Calculated properties

Compound, Space group, Method, Result, expt.
PdK2H4, "I4/mmm, No. 139", DFT-r2SCAN, density 2.42 g/cm^3; energy relative to the most stable decomposition products -34 meV atom⁻¹; E_coh 2.52 eV per atom, -
OsCa2LiO6, "P2_1/c, No. 14", DFT-r2SCAN, density 5.45 g/cm^3; energy relative to the most stable decomposition products -43 meV atom⁻¹; E_coh 5.32 eV per atom; Fermi-level density of states 0.26 per eV per atom, -
CaLi2As2, "I4/mmm, No. 139", DFT-r2SCAN, density 3.54 g/cm^3; energy relative to the most stable decomposition products 25 meV atom⁻¹; E_coh 3.14 eV per atom; Fermi-level density of states 0.09 per eV per atom, -
BaH3BO4, P-1, r2SCAN+rVV10, density 4.00 g/cm^3; energy relative to the most stable decomposition products 55 meV atom⁻¹; E_coh 5.02 eV per atom, -
Cs3PO4, "Pmmn, No. 59", DFT-PBE, density 4.45 g/cm^3; energy relative to the most stable decomposition products 13 meV atom⁻¹; E_coh 4.38 eV per atom, -
NaI·H2O, "Pmma, No. 51", r2SCAN+rVV10, density 3.05 g/cm^3; energy relative to the most stable decomposition products 2 meV atom⁻¹; E_coh 3.25 eV per atom, -
OsW2B2, "Immm, No. 71", DFT-r2SCAN, density 17.05 g/cm^3; energy relative to the most stable decomposition products 69 meV atom⁻¹; E_coh 7.52 eV per atom; Fermi-level density of states 0.35 per eV per atom, -
NiBiO3, "Pm, No. 6", r2SCAN+U, density 9.02 g/cm^3; energy relative to the most stable decomposition products 33 meV atom⁻¹, -
Y2GeI2, "P-3m1, No. 164", r2SCAN+rVV10, density 5.14 g/cm^3; energy relative to the most stable decomposition products -56 meV atom⁻¹; E_coh 4.58 eV per atom, -
MgCuNa2F6, "P2_1/c, No. 14", DFT-r2SCAN, density 3.64 g/cm^3; energy relative to the most stable decomposition products 19 meV atom⁻¹; E_coh 4.20 eV per atom, -
CdAgRbTe2, "I-4m2, No. 119", DFT-r2SCAN, density 5.69 g/cm^3; energy relative to the most stable decomposition products -4 meV atom⁻¹; E_coh 2.55 eV per atom, -
ferroelectric NbLiO3, "R3c, No. 161", DFT-PBE, density 4.50 g/cm^3; energy relative to the most stable decomposition products -19 meV atom⁻¹; E_coh 6.17 eV per atom, "density = 4.7 g/cm³ (single crystal, Li-deficient)"
V2LiNaCl6, "P312, No. 149", DFT-PBE, density 2.58 g/cm^3; energy relative to the most stable decomposition products 22 meV atom⁻¹; E_coh 3.66 eV per atom, -
IrThBr, "P4/nmm, No. 129", r2SCAN+rVV10, density 11.19 g/cm^3; E_coh 6.42 eV per atom; Fermi-level density of states 0.449 per eV per atom, -
BeLi2O2, "Ibam, No. 72", DFT-r2SCAN, density 2.41 g/cm^3; energy relative to the most stable decomposition products 47 meV atom⁻¹; E_coh 4.87 eV per atom, -
calcite-type FeBO3, "R-3c, No. 167", r2SCAN+rVV10, density 4.29 g/cm^3; energy relative to the most stable decomposition products -3 meV atom⁻¹; E_coh 6.12 eV per atom, "density = 4.28 g/cm³ (trigonal, 298 K, X-ray density)"
AlRhEuH, "P4/nmm, No. 129", DFT-r2SCAN, density 6.95 g/cm^3; energy relative to the most stable decomposition products 183 meV atom⁻¹; E_coh 4.04 eV per atom; Fermi-level density of states 0.80 per eV per atom, -
Bi2ZnK4, "R-3m, No. 166", DFT-PBE, density 3.28 g/cm^3; energy relative to the most stable decomposition products -32 meV atom⁻¹; E_coh 1.75 eV per atom, -
Re3Ti3Si2B, "P-6, No. 174", DFT-r2SCAN, density 10.41 g/cm^3; energy relative to the most stable decomposition products 85 meV atom⁻¹; E_coh 6.50 eV per atom; Fermi-level density of states 0.40 per eV per atom, -
B2 ZnNd, -, DFT-r2SCAN, density 7.05 g/cm^3; energy relative to the most stable decomposition products -15 meV atom⁻¹; Fermi-level density of states 1.05 per eV per atom, -
TiAgO3, "Pbcm, No. 57", DFT-r2SCAN, density 5.55 g/cm^3; energy relative to the most stable decomposition products 135 meV atom⁻¹; E_coh 5.14 eV per atom, -
BiTeF, R-3m, r2SCAN+rVV10, density 7.43 g/cm^3; energy relative to the most stable decomposition products 83 meV atom⁻¹; E_coh 3.23 eV per atom, -
Al3NaCs2F12, "R-3m, No. 166", DFT-PBE, density 3.61 g/cm^3; energy relative to the most stable decomposition products -23 meV atom⁻¹; E_coh 4.84 eV per atom, -
Fe2O(AsO4), I41md, r2SCAN+U, density 4.54 g/cm^3, -
CoN2O2F4, P-1, r2SCAN+U+rVV10, density 2.99 g/cm^3; energy relative to the most stable decomposition products 80 meV atom⁻¹; Fermi-level density of states 0.13 per eV per atom, -
Ta5Si3C, "P6_3/mcm, No. 193", DFT-r2SCAN, density 12.78 g/cm^3; energy relative to the most stable decomposition products 1 meV atom⁻¹; E_coh 7.46 eV per atom; Fermi-level density of states 0.43 per eV per atom, -
TaAlN2, "P6_3/mmc, No. 194", DFT-r2SCAN, density 10.41 g/cm^3; E_coh 6.66 eV per atom, -
Mo3Nb3Si2, "R32, No. 155", DFT-r2SCAN, density 8.34 g/cm^3; energy relative to the most stable decomposition products 33 meV atom⁻¹; E_coh 6.13 eV per atom; Fermi-level density of states 0.35 per eV per atom, -
LuBiSe3, R3m, r2SCAN+rVV10, density 7.41 g/cm^3; energy relative to the most stable decomposition products 36 meV atom⁻¹; E_coh 4.26 eV per atom, -
MnCs2F5, "P4/mmm, No. 123", r2SCAN+U, density 3.97 g/cm^3; energy relative to the most stable decomposition products -28 meV atom⁻¹, -
Heusler GaHfNi2, -, DFT-r2SCAN, density 11.11 g/cm^3; E_coh 5.18 eV per atom; Fermi-level density of states 0.68 per eV per atom, -
Yb2O3, "C2/m, No. 12", DFT-r2SCAN, density 10.09 g/cm^3; energy relative to the most stable decomposition products 45 meV atom⁻¹; E_coh 5.94 eV per atom, "Yb2O3 (Ia-3): density = 9170 kg/m³, or 9.17 g/cm³"